Relaxed structures from a DFT study of the Sb vacancy at the Al core of the 30° Shockley partial in AlSb (F-43m)

They can include metastable forms and reference structures, such as a clean host or a free molecule. Learned potentials proposed many of the starting structures, and made any amorphous part.

The defect in the dipole's cell (Al288Sb287, charge -3), relaxed in r2SCAN:
575
Lattice="23.3494 -21.4254 1.0394 22.1577 21.4254 -0.9375 0 0 17.4789" pbc="T T T"
Sb 13.606 10.258 -0.379
Al 28.835 7.524 -0.257
Al 31.29 11.124 -0.336
Sb 26.315 6.648 -0.19
Sb 18.728 6.684 -0.205
Al 21.261 7.56 -0.176
Sb 21.225 10.234 -0.182
Sb 28.79 10.204 -0.248
Al 16.145 11.148 -0.242
Al 23.751 11.115 -0.184
Sb 16.169 13.825 -0.215
Al 26.267 14.68 -0.178
Al 18.805 4.012 -0.14
Sb 23.749 13.792 -0.139
Al 18.706 14.698 -0.135
Sb 26.295 17.357 -0.091
Al 16.574 0.46 0.046
Sb 18.796 17.374 -0.037
Al 21.325 18.274 -0.02
Sb 14.117 -0.487 0.137
Sb 34.525 -3.912 0.284
Al 14.137 -3.17 0.299
Al 11.678 -6.875 0.499
Sb 11.707 -4.242 0.509
Sb 9.13 -7.642 0.641
Al 34.496 -6.55 0.591
Al 6.638 -3.154 0.775
Sb 6.698 -0.46 0.936
Al 36.989 -3.164 0.996
Al 4.248 0.484 1.049
Sb 44.905 -0.468 1.177
Al 42.398 0.435 1.242
Sb 4.608 3.141 1.323
Sb 37.218 -0.461 1.384
Al 7.175 4.019 1.397
Sb 7.238 6.696 1.498
Al 37.573 4.068 1.618
Sb 37.613 6.734 1.654
Al 9.79 7.567 1.708
Sb 12.44 3.078 1.831
Sb 35.074 3.23 1.78
Al 32.585 7.589 1.784
Sb 32.562 10.257 1.822
Al 12.353 11.171 1.799
Al 30.207 3.903 1.911
Sb 30.109 6.606 1.898
Sb 14.91 6.686 1.884
Al 27.529 11.099 1.943
Sb 10.437 -0.671 1.999
Sb 32.772 -0.523 2.026
Sb 27.676 3.065 2.03
Al 14.97 4.012 1.96
Sb 22.526 6.664 2.015
Al 25.052 7.541 1.994
Al 17.447 7.574 1.97
Sb 17.425 10.249 1.954
Sb 25.01 10.218 1.995
Al 19.958 11.128 2.005
Sb 27.515 13.774 1.988
Al 27.867 0.383 2.106
Sb 20.078 3.112 2.067
Al 22.608 3.989 2.068
Sb 19.972 13.804 2.051
Al 22.498 14.691 2.061
Al 25.08 18.275 2.126
Sb 25.33 -0.475 2.19
Al 20.244 0.442 2.235
Sb 22.561 17.368 2.159
Sb 17.731 -0.449 2.291
Al 12.821 0.452 2.254
Sb 20.401 -18.305 2.399
Al 22.915 -17.395 2.362
Sb 22.99 -14.718 2.443
Al 22.987 -6.692 2.447
Sb 22.937 -4.018 2.368
Sb 30.609 -4.012 2.417
Al 33.198 -3.158 2.429
Al 17.873 -3.124 2.402
Al 25.475 -3.149 2.351
Al 17.963 -13.814 2.506
Al 25.517 -13.821 2.453
Sb 17.97 -11.14 2.534
Sb 25.548 -11.146 2.482
Al 20.487 -10.253 2.485
Al 28.084 -10.25 2.527
Sb 20.463 -7.578 2.467
Sb 28.084 -7.578 2.492
Al 15.413 -6.712 2.549
Sb 15.371 -4.035 2.499
Al 30.633 -6.679 2.559
Al 10.394 -3.286 2.62
Al 35.061 0.675 2.578
Sb 33.166 -11.169 2.694
Al 12.928 -10.304 2.67
Sb 12.914 -7.636 2.709
Sb 35.727 -7.579 2.798
Al 7.867 -6.764 2.84
Sb 7.881 -4.098 2.908
Al 38.267 -6.71 3.024
Al 8.162 0.459 3.006
Sb 38.361 -4.037 3.14
Al 40.899 -3.158 3.209
Sb 3.085 -0.466 3.244
Al 0.589 0.452 3.309
Sb 41.157 -0.481 3.413
Al 38.645 0.376 3.506
Sb 8.501 3.085 3.566
Sb 38.802 3.087 3.75
Al 11.078 3.922 3.949
Sb 11.073 6.623 3.926
Al 36.359 7.598 3.857
Al 33.871 4.146 3.973
Sb 33.825 6.794 3.979
Sb 13.612 10.244 4.014
Al 31.305 11.123 4.026
Sb 31.434 3.063 4.125
Al 28.846 7.527 4.085
Al 13.612 7.559 4.053
Sb 28.798 10.209 4.108
Al 16.151 11.135 4.139
Al 31.548 0.352 4.23
Sb 16.255 3.118 4.188
Al 18.796 4.002 4.236
Al 26.41 3.967 4.209
Sb 26.326 6.648 4.169
Sb 18.722 6.677 4.171
Al 21.257 7.556 4.197
Sb 21.226 10.232 4.192
Al 23.753 11.116 4.187
Sb 16.174 13.812 4.185
Sb 23.759 13.795 4.234
Al 18.708 14.693 4.247
Al 26.281 14.686 4.193
Sb 23.886 3.095 4.256
Sb 26.338 17.369 4.281
Sb 21.545 -0.458 4.404
Sb 29.033 -0.485 4.365
Al 24.061 0.421 4.365
Al 16.41 0.454 4.446
Sb 18.78 17.369 4.36
Al 21.308 18.272 4.363
Sb 24.165 -18.293 4.542
Al 21.663 -3.131 4.539
Al 19.139 -17.41 4.6
Al 26.699 -17.384 4.556
Sb 26.781 -14.709 4.643
Al 21.726 -13.827 4.635
Sb 24.261 -7.581 4.64
Sb 19.147 -4.02 4.581
Sb 26.752 -4.027 4.567
Al 29.303 -3.15 4.574
Sb 13.878 -0.468 4.564
Sb 19.209 -14.727 4.674
Al 29.321 -13.814 4.713
Sb 21.747 -11.148 4.666
Sb 29.362 -11.135 4.731
Al 16.712 -10.262 4.729
Al 24.274 -10.255 4.663
Sb 16.69 -7.59 4.719
Al 19.202 -6.694 4.652
Al 26.8 -6.699 4.661
Al 14.093 -3.14 4.673
Sb 14.206 -11.168 4.825
Sb 31.921 -7.55 4.795
Sb 34.487 -3.917 4.794
Al 31.907 -10.236 4.857
Al 11.619 -6.703 4.875
Al 34.467 -6.613 4.934
Sb 11.586 -4.003 4.892
Sb 9.124 -7.63 5.008
Al 6.704 -3.16 5.142
Sb 6.978 -0.476 5.247
Al 35.104 0.691 5.198
Al 37.061 -3.127 5.303
Al 4.447 0.453 5.383
Sb 44.826 -0.468 5.571
Al 42.322 0.439 5.649
Sb 37.424 -0.486 5.722
Sb 4.639 3.126 5.684
Al 7.194 4.011 5.748
Al 37.601 4.064 5.95
Sb 7.249 6.691 5.858
Sb 37.623 6.732 6.02
Sb 35.113 3.214 6.109
Al 9.796 7.566 6.074
Sb 12.4 3.053 6.226
Al 32.58 7.612 6.189
Sb 32.561 10.275 6.205
Al 12.343 11.196 6.169
Al 14.947 3.992 6.345
Al 30.156 3.988 6.285
Sb 14.894 6.675 6.272
Sb 30.087 6.668 6.277
Al 17.438 7.564 6.347
Sb 17.419 10.241 6.338
Al 27.534 11.087 6.309
Sb 32.942 -0.417 6.411
Sb 20.089 3.111 6.433
Sb 27.65 3.088 6.408
Al 22.618 3.986 6.436
Sb 22.534 6.661 6.382
Al 25.06 7.536 6.358
Sb 25.013 10.212 6.362
Al 19.955 11.123 6.379
Sb 19.969 13.799 6.431
Sb 27.514 13.762 6.361
Al 22.497 14.689 6.431
Al 27.787 0.409 6.541
Sb 22.562 17.367 6.527
Al 25.084 18.278 6.485
Sb 17.764 -0.455 6.592
Sb 25.275 -0.472 6.585
Al 20.271 0.441 6.567
Al 22.903 -17.394 6.737
Sb 22.925 -4.02 6.738
Al 25.456 -3.144 6.729
Sb 20.384 -18.302 6.774
Sb 22.985 -14.716 6.814
Al 25.511 -13.813 6.826
Sb 20.464 -7.578 6.84
Al 22.989 -6.694 6.818
Sb 15.375 -4.039 6.838
Sb 30.596 -3.986 6.827
Al 17.877 -3.128 6.754
Al 12.666 0.434 6.808
Al 17.97 -13.812 6.873
Sb 17.973 -11.138 6.907
Sb 25.547 -11.137 6.853
Al 20.489 -10.252 6.856
Al 28.085 -10.243 6.906
Sb 28.086 -7.567 6.87
Al 15.419 -6.714 6.904
Al 33.146 -3.06 6.918
Al 12.928 -10.298 7.007
Sb 12.917 -7.635 7.003
Al 30.632 -6.665 6.958
Sb 33.165 -11.168 7.074
Sb 35.697 -7.539 7.183
Al 7.863 -6.777 7.219
Al 10.37 -3.281 7.196
Sb 7.862 -4.114 7.316
Al 38.247 -6.693 7.404
Sb 38.287 -4.015 7.531
Sb 3.128 -0.46 7.537
Al 40.845 -3.145 7.586
Al 0.626 0.452 7.626
Al 8.003 0.489 7.563
Sb 10.37 -0.663 7.812
Sb 41.056 -0.463 7.828
Al 38.539 0.456 7.972
Sb 8.464 3.118 7.958
Sb 38.782 3.138 8.132
Al 36.356 7.609 8.221
Al 11.057 3.942 8.332
Al 33.872 4.04 8.326
Sb 11.064 6.639 8.302
Sb 33.85 6.718 8.337
Al 13.597 7.595 8.427
Sb 13.586 10.293 8.401
Al 31.292 11.126 8.402
Al 31.6 0.48 8.545
Sb 31.385 3.142 8.483
Sb 18.734 6.682 8.54
Sb 26.314 6.651 8.548
Al 28.831 7.533 8.481
Sb 28.79 10.21 8.488
Al 16.136 11.154 8.51
Sb 16.281 3.115 8.553
Sb 23.878 3.094 8.635
Al 18.81 4.01 8.602
Al 26.4 3.973 8.6
Al 21.267 7.556 8.565
Sb 21.23 10.231 8.562
Al 23.756 11.111 8.556
Sb 16.144 13.833 8.57
Sb 23.753 13.788 8.604
Al 18.688 14.702 8.616
Al 26.271 14.674 8.562
Sb 29.094 -0.46 8.709
Sb 18.754 17.378 8.726
Sb 26.3 17.353 8.651
Al 21.298 18.273 8.727
Sb 21.495 -0.457 8.789
Al 24.016 0.419 8.764
Al 16.578 0.458 8.787
Sb 24.174 -18.295 8.903
Al 26.708 -17.386 8.912
Sb 26.732 -4.016 8.935
Al 21.647 -3.13 8.912
Sb 14.12 -0.487 8.877
Al 19.137 -17.404 8.978
Sb 19.208 -14.722 9.046
Sb 26.784 -14.711 9.004
Al 21.724 -13.825 9.008
Sb 21.75 -11.147 9.036
Al 24.275 -10.253 9.036
Sb 24.263 -7.579 9.01
Al 19.191 -6.691 9.022
Al 26.798 -6.689 9.041
Sb 19.128 -4.016 8.951
Al 14.139 -3.169 9.039
Al 29.274 -3.132 8.984
Al 29.326 -13.822 9.078
Sb 29.36 -11.14 9.103
Al 16.701 -10.259 9.099
Sb 16.674 -7.584 9.091
Sb 14.185 -11.143 9.192
Al 31.9 -10.227 9.235
Sb 31.908 -7.54 9.185
Al 11.679 -6.873 9.239
Sb 11.709 -4.241 9.248
Sb 34.412 -3.874 9.242
Al 34.443 -6.571 9.344
Sb 9.131 -7.641 9.38
Al 6.641 -3.154 9.516
Al 36.987 -3.085 9.722
Sb 6.699 -0.46 9.676
Al 4.249 0.485 9.791
Sb 44.897 -0.469 9.913
Al 42.39 0.433 9.985
Sb 37.209 -0.414 10.119
Sb 4.609 3.142 10.064
Al 7.176 4.023 10.138
Sb 7.239 6.7 10.24
Al 37.57 4.073 10.347
Sb 37.615 6.739 10.388
Sb 35.072 3.243 10.524
Al 9.79 7.579 10.451
Al 32.587 7.602 10.532
Sb 12.442 3.079 10.571
Sb 14.909 6.692 10.623
Sb 32.564 10.268 10.564
Al 12.313 11.285 10.559
Sb 10.439 -0.67 10.74
Sb 32.728 -0.425 10.747
Al 14.971 4.016 10.698
Al 30.17 3.977 10.715
Sb 30.095 6.66 10.658
Al 25.056 7.54 10.738
Al 17.448 7.578 10.71
Sb 25.014 10.216 10.736
Sb 17.422 10.253 10.699
Al 19.957 11.131 10.744
Al 27.533 11.096 10.687
Sb 27.52 13.772 10.729
Sb 20.083 3.109 10.808
Sb 27.66 3.084 10.786
Al 22.612 3.986 10.814
Sb 22.531 6.661 10.757
Sb 19.967 13.807 10.793
Al 22.494 14.691 10.799
Sb 25.313 -0.468 10.942
Al 27.842 0.404 10.914
Sb 22.554 17.369 10.895
Al 25.076 18.274 10.862
Sb 17.735 -0.451 11.031
Al 20.248 0.44 10.979
Al 12.823 0.453 10.994
Sb 20.396 -18.306 11.138
Al 22.912 -17.397 11.101
Sb 22.921 -4.019 11.104
Al 17.877 -3.125 11.141
Al 25.451 -3.142 11.11
Sb 22.987 -14.719 11.182
Al 17.965 -13.811 11.244
Al 25.514 -13.821 11.194
Sb 25.543 -11.146 11.223
Al 20.487 -10.252 11.223
Sb 20.464 -7.578 11.203
Sb 28.074 -7.571 11.243
Al 22.987 -6.692 11.186
Sb 15.374 -4.033 11.238
Sb 30.543 -3.979 11.206
Sb 17.971 -11.138 11.271
Al 28.077 -10.244 11.277
Al 15.415 -6.71 11.289
Al 35.045 0.695 11.344
Al 12.931 -10.298 11.412
Sb 12.916 -7.632 11.449
Al 30.613 -6.65 11.354
Al 10.398 -3.285 11.361
Al 33.077 -3.009 11.434
Sb 33.16 -11.154 11.45
Sb 35.612 -7.432 11.647
Al 7.87 -6.765 11.581
Sb 7.885 -4.098 11.648
Al 8.164 0.461 11.745
Al 38.19 -6.654 11.778
Sb 38.214 -3.984 11.948
Al 40.796 -3.154 11.955
Sb 3.079 -0.466 11.982
Al 0.58 0.449 12.048
Sb 41.148 -0.483 12.15
Al 38.651 0.401 12.26
Sb 8.502 3.087 12.306
Sb 38.8 3.107 12.48
Al 36.361 7.596 12.597
Al 11.078 3.928 12.687
Al 33.864 4.151 12.723
Sb 11.073 6.629 12.665
Sb 33.827 6.799 12.721
Sb 13.597 10.275 12.735
Al 13.605 7.585 12.78
Al 31.307 11.125 12.771
Sb 16.258 3.115 12.923
Sb 31.43 3.07 12.874
Sb 18.724 6.676 12.908
Sb 26.324 6.653 12.919
Al 28.843 7.539 12.857
Al 21.258 7.556 12.936
Sb 21.228 10.232 12.928
Sb 28.798 10.218 12.862
Al 23.755 11.116 12.926
Al 16.136 11.163 12.87
Sb 16.146 13.84 12.913
Al 26.283 14.686 12.931
Al 31.599 0.357 13.032
Sb 23.886 3.095 13.006
Al 18.797 4.001 12.975
Al 26.407 3.974 12.972
Sb 23.762 13.796 12.969
Al 18.686 14.705 12.979
Sb 26.339 17.369 13.015
Sb 29.064 -0.501 13.115
Al 24.059 0.42 13.126
Sb 18.753 17.381 13.08
Al 21.286 18.274 13.089
Sb 21.544 -0.459 13.151
Al 16.411 0.451 13.184
Sb 24.16 -18.297 13.281
Al 19.136 -17.403 13.337
Al 26.694 -17.387 13.295
Sb 19.147 -4.022 13.323
Sb 26.722 -4.024 13.309
Al 21.663 -3.133 13.286
Sb 13.88 -0.469 13.304
Sb 19.209 -14.722 13.413
Sb 26.775 -14.714 13.383
Al 21.724 -13.826 13.376
Sb 21.743 -11.149 13.406
Al 24.268 -10.257 13.405
Sb 24.25 -7.584 13.38
Al 19.204 -6.695 13.391
Al 26.784 -6.694 13.416
Al 29.28 -3.188 13.431
Al 14.097 -3.14 13.413
Al 29.313 -13.813 13.453
Sb 29.352 -11.14 13.474
Al 16.713 -10.262 13.469
Sb 16.691 -7.59 13.458
Sb 14.209 -11.169 13.564
Al 31.886 -10.206 13.602
Sb 31.9 -7.536 13.563
Al 11.621 -6.703 13.617
Sb 11.589 -4.003 13.633
Al 34.329 -3.56 13.673
Sb 9.126 -7.628 13.75
Al 34.32 -6.247 13.802
Al 6.704 -3.16 13.879
Sb 6.976 -0.476 13.984
Al 35.07 0.649 13.961
Al 4.444 0.453 14.12
Al 36.841 -3.026 14.163
Sb 44.816 -0.467 14.31
Al 42.309 0.437 14.392
Sb 4.638 3.126 14.421
Sb 37.454 -0.414 14.478
Al 7.193 4.013 14.487
Sb 7.249 6.693 14.594
Al 37.589 4.051 14.692
Sb 35.107 3.189 14.841
Sb 37.62 6.721 14.76
Al 9.794 7.578 14.81
Sb 33.048 -0.823 14.949
Al 32.58 7.606 14.934
Sb 32.562 10.27 14.948
Al 12.34 11.231 14.896
Sb 12.4 3.053 14.962
Sb 30.096 6.644 15.033
Sb 14.895 6.674 14.991
Al 14.947 3.992 15.075
Al 30.181 3.954 15.054
Sb 22.531 6.663 15.124
Al 25.056 7.54 15.105
Al 17.436 7.568 15.077
Sb 17.418 10.245 15.058
Sb 25.011 10.216 15.105
Al 19.953 11.126 15.11
Al 27.531 11.093 15.058
Sb 27.512 13.767 15.104
Sb 20.087 3.111 15.174
Sb 27.663 3.077 15.156
Al 22.615 3.988 15.18
Sb 19.971 13.802 15.151
Al 22.497 14.692 15.162
Sb 22.561 17.37 15.248
Al 25.083 18.28 15.215
Sb 17.762 -0.457 15.333
Sb 25.296 -0.477 15.333
Al 20.268 0.44 15.311
Al 27.822 0.392 15.282
Sb 20.375 -18.304 15.512
Al 22.895 -17.398 15.475
Sb 22.922 -4.021 15.487
Sb 30.809 -3.944 15.503
Al 25.456 -3.153 15.483
Al 17.878 -3.13 15.496
Al 12.665 0.434 15.546
Sb 22.978 -14.722 15.554
Al 17.965 -13.815 15.613
Al 25.503 -13.82 15.566
Sb 17.97 -11.141 15.647
Sb 25.537 -11.148 15.593
Al 20.486 -10.253 15.597
Al 28.07 -10.247 15.644
Sb 20.461 -7.58 15.582
Sb 28.069 -7.583 15.612
Al 15.42 -6.716 15.644
Al 22.985 -6.695 15.561
Sb 15.376 -4.041 15.58
Al 12.929 -10.304 15.748
Sb 12.919 -7.639 15.744
Al 30.578 -6.579 15.68
Sb 33.168 -11.159 15.803
Sb 35.676 -7.52 15.879
Al 10.369 -3.281 15.935
Al 7.863 -6.776 15.959
Al 38.212 -6.657 16.13
Sb 7.86 -4.112 16.054
Sb 38.302 -3.981 16.253
Al 40.843 -3.143 16.325
Sb 3.126 -0.459 16.274
Al 8.002 0.489 16.3
Al 0.623 0.452 16.363
Sb 10.369 -0.663 16.55
Sb 41.056 -0.46 16.578
Al 38.544 0.48 16.724
Sb 8.462 3.116 16.696
Sb 38.786 3.155 16.883
Al 33.863 4.007 17.048
Sb 11.065 6.636 17.035
Al 36.352 7.592 16.96
Al 31.748 0.224 17.117
Al 11.055 3.94 17.068
Sb 33.847 6.692 17.078
Sb 31.436 2.957 17.187
Al 13.606 7.572 17.153
Sb 16.277 3.117 17.288
Al 26.405 3.968 17.333
Sb 29.16 -0.521 17.42
Sb 23.88 3.092 17.375
Sb 21.497 -0.458 17.53
Al 24.021 0.415 17.497
Sb 24.173 -18.294 17.64
Al 29.35 -3.212 17.578
Al 19.139 -17.398 17.72
Al 26.707 -17.386 17.65
Sb 26.785 -14.711 17.742
Al 21.724 -13.825 17.748
Sb 19.129 -4.017 17.696
Sb 26.768 -4.026 17.674
Al 21.649 -3.132 17.657
Sb 19.208 -14.718 17.787
Al 29.328 -13.819 17.814
Sb 21.747 -11.148 17.777
Sb 29.368 -11.14 17.835
Al 16.698 -10.265 17.839
Al 24.272 -10.256 17.775
Sb 16.673 -7.589 17.832
Sb 24.255 -7.584 17.753
Al 19.189 -6.693 17.764
Al 26.788 -6.695 17.77
Sb 14.183 -11.156 17.933
Sb 31.937 -7.524 17.878
Al 31.906 -10.205 17.957
